{"compound": "substitutional F at the O site in a-InGaZnO with In:Ga:Zn = 1:1:2", "system": "O site whose first shell was Zn (1.94, 2.00 Å), In (2.12 Å) and Ga (2.14 Å), electron chemical potential at the CBM, atomic chemical potentials set by ½F2 and ½O2", "method": "HISS", "remark": "a learned potential made the glass; not checked against measurements; one site in one model", "ΔE_f (charge -1) [eV]": 0.42}
{"compound": "gas-phase reaction GaMe2(OtBu) → GaMe2 + OtBu", "method": "CCSD(T)//PBE0-D3(BJ)", "remark": "not checked against measurements", "bond dissociation enthalpy (BDE) at 298 K [kJ mol⁻¹]": 415.7}
{"compound": "N on O's site in amorphous InGaZnO4 (cooled at 3 K/ps)", "system": "at an O site originally bonded to Ga at 1.89 Å, Ga at 1.89 Å, Ga at 1.92 Å", "method": "HSE06 hybrid DFT", "remark": "a learned potential made the glass; not checked against measurements, and a related check on crystals missed; a single hole may be bound too weakly; one site in one model; includes a lasting rearrangement of the glass", "(+1/0) defect level below the bottom of the conduction band [eV]": 0.47, "(0/−1) defect level below the bottom of the conduction band [eV]": 1.10, "(+1/0) defect level above the top of the valence band [eV]": 2.07, "(0/−1) defect level above the top of the valence band [eV]": 1.44}
{"compound": "Si-site P-doped Si3Ge (P-4m2, P/(P+Si) = 0.694%, N_P = 2.5×10²⁰ cm⁻³)", "system": "ordered alloy, periodic array of neutral dopants, site beside 4 Si, at the undoped r2SCAN lattice, site symmetry -42m, no spin-orbit coupling", "method": "r2SCAN meta-GGA", "remark": "not checked against measurements; another form is close in energy, and other methods may prefer it", "doped-to-undoped band velocity ratio at the Fermi surface, corrected for supercell band folding": 1, "Fermi-surface spectral weight of the unfolded band [%]": 99, "P band character at E_F [%]": 0.6, "pre-doping band weight on the replaced atom at E_F [%]": 0.2}
{"compound": "beta-Si3N4", "space_group": "P63/m", "system": "C on Si's site next to a vacancy of N, charge 0, spin 1/2, on the N site with 3 Si at a mean 1.73 Å, about Cs symmetry, nucleus: C with 3 N at 1.45 to 1.46 Å, part of the defect and with the most spin", "method": "PBEsol on HSE06 geometries", "A_iso(¹³C) [MHz]": 195, "dipolar ¹³C hyperfine coupling constant T (A∥ = a_iso + 2T) [MHz]": 61.1, "net spin within the atom's Voronoi cell [electrons]": 0.549}
{"compound": "W at the coincidence interface of Cu(111) with β-Si3N4(0001)", "system": "one solute atom per 0.50 nm², matched at 9:1 surface cells, rotated by 0°, Si3N4 strained by -0.3% and -0.3%", "method": "DFT (PBEsol)", "remark": "not checked against measurements; an idealized interface, with no sites tried inside the Si3N4", "segregation energy at the most stable site, relative to a substitutional site in bulk Cu (negative = favorable segregation) [eV]": -0.48}
{"compound": "gas-phase DI channel e⁻ + GeF3Cl → 2e⁻ + GeF3⁺ + Cl", "method": "r2SCAN-D4//ωB97X-D3(BJ)", "remark": "not checked against measurements", "E_th (thermochemical, 0 K) [eV]": 14.13}
{"compound": "monoclinic hafnium oxide", "space_group": "P2_1/c", "system": "tungsten substitutional on hafnium (W(Hf)), charge +1, spin 1/2, about C1 symmetry, nucleus: Hf with 7 O at 2.03 to 2.23 Å, 3.92 Å from the atom with the most spin", "method": "HSE06 hybrid DFT", "net spin within the atom's Voronoi cell [electrons]": 0.004, "d-projected spin magnetization within the atom's PAW sphere [electrons]": 0.004}
{"compound": "clean Cr2O3(01-12) surface", "system": "reaction Cr* + AlCl3(g) → [1 Al in Cr's place]* + CrCl3(g) at a top Cr atom (originally bonded to 5 O), 1.32 nm² surface cell", "method": "ωB97M-V//r2SCAN+rVV10", "remark": "not checked against measurements", "conversion energy ΔE_conv [eV]": 0.29}
{"compound": "CH3Cl adsorbed on Ru/Si-terminated CsCl-type RuSi(110)", "method": "r2SCAN+rVV10//rev-vdW-DF2", "remark": "the same calculation in rev-vdW-DF2 missed its lab check", "energy of adsorption (negative = exothermic) [eV]": -0.58, "formation energy relative to CH4(g), HCl(g) and H2(g) [eV]": 0.37}
{"compound": "O3 adsorbed on bare wurtzite-phase ZnO(10-10)", "system": "adsorbed as the whole molecule, 0.75 per square nanometre", "method": "RPBE-D3//r2SCAN+rVV10", "remark": "the gap nearly closes, so it's sensitive to the cell and method", "adsorption energy, defined as E(adsorbate/surface) − E(surface) − E(free adsorbate) [eV]": -0.84}
{"compound": "cobalt disilicide", "space_group": "Fm-3m", "system": "suspended 0.87 nm diameter [110]-oriented nanowire, wire stoichiometry Co6Si12, 18 atoms in the 1D unit cell", "method": "r2SCAN meta-GGA", "remark": "this method missed its lab check on elements' work functions", "work function [eV]": 4.76}
{"compound": "SiGe:B (F-43m, N_B = 2.2×10²⁰ cm⁻³, 0.926% of Si sites)", "system": "ordered alloy, periodic dopants in charge state q = 0, undoped lattice parameters from r2SCAN, w/o SOC", "method": "LAK on r2SCAN geometries", "remark": "not checked against measurements", "rms hole–defect scattering matrix element of the dopant multiplied by supercell volume Ω, for q = 0.38 Å⁻¹ at 0.14 eV from the valence band maximum [eV Å³]": 47}
{"compound": "gas-phase reaction MnH(CO)5 → MnH(CO)4 + CO", "method": "ωB97M-V//PBE0-D3(BJ)", "remark": "this method missed its lab check", "bond dissociation enthalpy (BDE) at 298 K [kJ mol⁻¹]": 168.4, "ΔG (298 K, 1 bar) [kJ mol⁻¹]": 118, "ΔG (500 K, 1 bar) [kJ mol⁻¹]": 82, "ΔG (700 K, 1 bar) [kJ mol⁻¹]": 47}
{"compound": "amorphous oxide with a metal composition of In:Ga:Zn = 5:1:3", "system": "In atom (bonded to 5 O; 3.57 Å from the defect) at an O vacancy (charge 0; the missing O was bonded to 3 In and 1 Zn; nearest metals In at 1.7 Å, In at 1.8 Å, In at 2.7 Å, Zn at 2.7 Å and In at 3.6 Å)", "method": "r2SCAN meta-GGA", "remark": "not checked against measurements; a learned potential made the glass; with the core hole its sign may differ", "initial-state ΔBE(In 1s) vs. the In mean in the defect-free film [eV]": 0.20, "initial-state contribution to the In 1s binding energy shift, referenced to the same atom with no defect present [eV]": -0.01}
{"compound": "electron-induced loss of a singly charged bromine cation from gas-phase CBrI2 leaving neutral CI2 and 2 free electrons", "method": "B2GP-PLYP-D3(BJ)//ωB97X-D3(BJ)", "remark": "not checked against measurements", "E_th (thermochemical, 0 K) [eV]": 14.19}
{"compound": "P21/c ZrO2 with 18.8% of the cations replaced by La, charge-balanced by O vacancies at 4.69% site concentration", "system": "stress-free, Zr26La6O61 SQS supercell, one configuration", "method": "r2SCAN meta-GGA", "average clamped static dielectric constant": 21.8, "lowest principal low-frequency permittivity at constant strain, electronic plus ionic": 19.2, "intermediate principal static κ at fixed strain": 22.3, "largest eigenvalue of the static dielectric tensor at fixed strain": 23.9}
{"compound": "HCHO adsorbed on Ru(0001) precovered with 1 ML H in fcc hollows", "system": "adsorbed as the whole molecule, 0.99 per square nanometre", "method": "vdW-DF2", "remark": "not checked against measurements; at best metastable, as a reacted form is lower in r2SCAN+rVV10", "adsorption energy, defined as E(adsorbate/surface) − E(surface) − E(free adsorbate) [eV]": -0.19}
{"compound": "the bcc W(110) / about 7 Å of melt-quenched WO2 / bcc W(110) junction", "system": "the lowest in energy of 3 small samples, listed from the bottom up, close-packed rows parallel", "method": "r2SCAN meta-GGA", "remark": "a learned potential made the glass; the film has reacted with the leads", "net charge per unit area of the bottom W from Bader analysis [e/nm²]": 4.8, "net charge per unit area of the WO2 from Bader analysis [e/nm²]": -9.9, "Bader charge transfer per unit area, top W (positive when this W donates electrons) [e/nm²]": 5.1}
{"compound": "amorphous indium zinc oxide with an atomic In:Zn ratio of 2:1", "system": "O atom (bonded to 4 In at 2.16 to 2.41 Å), non-defective cell, melt-quench realization 2", "method": "r2SCAN with semicore states", "remark": "such values missed their lab check; a learned potential made the glass; the sign means little, as η is near 1", "oxygen-17 quadrupolar coupling C_Q [MHz]": 2.19}
{"compound": "regular Si-O bond near the interface of monoclinic HfO2(001) on amorphous SiO2", "system": "0.6 Å into the amorphous SiO2 from interface 1, total charge 0, reaction: Si-O + H2O → Si-OH + H-O", "method": "r2SCAN+rVV10 + transition-state theory with a kT/h prefactor", "remark": "one path at one site in one model; the bonds that change differ from those named; not checked against measurements", "log10 k_f (k_f in s⁻¹, ZPE-corrected) at 125 °C": -3.1, "log10 k_f (k_f in s⁻¹, ZPE-corrected) at 400 °C": 3.7, "log10 of the reverse-reaction rate per second with zero-point vibrational energy correction, 125 °C": -3.0, "log10 of the reverse-reaction rate per second with zero-point vibrational energy correction, 400 °C": 3.7}
{"compound": "reaction TaF(NH2)(g) → Ta(NH2)(g) + F(g)", "method": "r2SCAN-D4//ωB97X-D3(BJ)", "remark": "not checked against measurements; a ground state's spin is unsure", "D_0 [eV]": 6.65}
{"compound": "amorphous oxide with a metal composition of In:Ga:Zn = 4:2:3", "system": "O atom (bonded to 3 In; to 4 In without the defect; 2.15 Å from the defect) at interstitial H (charge -1; as a hydroxyl; nearest metals Zn at 2.4 Å, In at 2.6 Å, In at 2.6 Å, In at 3.0 Å and In at 3.0 Å)", "method": "LAK on r2SCAN geometries", "remark": "such values missed their lab check; a learned potential made the glass; it may ionize in a larger cell; metals trap two of the electrons, and in HSE06 such forms are almost never as stable as charge +1; includes a lasting rearrangement of the glass", "oxygen-17 quadrupolar coupling C_Q [MHz]": 3.98}
{"compound": "Al_Hf at the 180° domain wall on (010) in polar orthorhombic HfO2 (space group Pca2_1)", "system": "DW type: tetragonal pattern conserved with no polar-layer offset, charge: -1, defect position in nonpolar parent cell: (0, 0, 0), DW area per defect: 53 Å²", "method": "LDA on r2SCAN+rVV10 geometries", "remark": "not checked against measurements; the wall slides freely from some places; uncorrected for its images' field, which can attract the wall", "defect binding energy at the domain wall, where positive values favor binding [eV]": 0.297}